First-principles data

When a (010)-oriented surface of PbSn2Te3 [No. 71] (9.5 Å film) is calculated with HSE, the surface energy σ is 0.21 J/m^2.
We ran r2SCAN+rVV10 on NiO8Re2 [No. 164] and found that its maximum spin magnetic moment on a single atom is 1.707 μB.
When Cu2HPS4 [No. 1] is calculated with PET-OMat-S (machine-learned potential), the elastic Debye temperature θ_D is 354.7 K.
When a (11-20)-oriented surface of In6MgSn2 [No. 164] (7.8 Å film) is calculated with optB88-vdW, the electron work function is 3.85 eV.
We ran vdW-DF2 on a neutral N vacancy (site 4 of 8) in In6GaAlN8 [Cm] (32-atom cell, from the pure elements) (remark: doubtful: it includes the strain energy of another functional's geometry) and found that its E_f is 1.72 eV.
We ran GGA-PBEsol on YZn2Ga2 [P4/nmm] and found that its mean density of states in a window of roughly ±0.2 eV centred on E_F is 0.228 states/eV per atom, its Hill-averaged shear modulus G_H is 42.24 GPa, its Young's modulus (Voigt–Reuss–Hill average) is 109.2 GPa, its c11 is 133.7 GPa, its c12 is 44.96 GPa and its c13 is 75.95 GPa.
When a (110)-oriented surface of Mo3W5 [No. 123] (4.4 Å film) is calculated with HSE, the electron work function is 4.57 eV.
We ran HSE on a (110)-oriented surface of AlInScY [No. 216] (12.5 Å film) and found that its theoretical electronic band gap is 0.00 eV.
We ran HSE on Co substituting for Cu (9-fold site) in SrNi4Cu8 [I4/mmm] (12.5% Co) and found that its mean density of states in a window of roughly ±0.4 eV centred on E_F is 0.269 states/eV per atom, its spin polarization around the Fermi energy is -1.72 %, its net μ_spin per cell is 4.77 μB and its maximum spin magnetic moment on a single atom is 2.322 μB.
When a Pb-on-Tl substitution (site 1 of 2) in BiI6NaTl2 [No. 146] (25% Pb) is calculated with GW (G₀W₀@r2SCAN), the theoretical widest band gap in the vicinity of the Fermi level is 1.637 eV and the theoretical energy of the lowest unoccupied state relative to the highest occupied state is 1.428 eV.
We ran r²SCAN on Cd2Mg2O5Zn [No. 8] and found that its mean Zn–neighbor distance (4 nearest neighbors) is 1.992 Å and its mean Cd–neighbor distance (4 nearest neighbors) is 2.202 Å.
We ran HSE03 on a sheet of MnTeMoO6 [P21212] (1 layer) (remark: not the ground state) and found that its net magnetization is 0.56 μ_B/atom.
We ran r2SCAN+D3(BJ)-ATM on a Ga-on-Zn substitution in InPSZn [No. 160] (1 in 7) and found that its substitution energy is 1.29 eV.
We ran r2SCAN+D3(BJ) on a sheet of As2STe2 [No. 2] (1 layer) and found that its cleaving energy is 0.32 J/m^2.
We ran r²SCAN on P substituting for C (next to 3 Mo and 3 Nb) in Nb2Mo2AlC3 [P63/mmc] (16.7% P) and found that its lattice parameter a is 3.106 Å, its c is 24.80 Å, its average distance from the dopant site to its 6 nearest neighbors is 2.577 Å and its volume change per atom is 3.825 %.
When a (110)-oriented surface of AgAlHfPd [No. 216] (9.1 Å film) is calculated with optB86b-vdW, the mean density of states in a window of roughly ±0.2 eV centred on E_F is 0.598 states/eV per atom.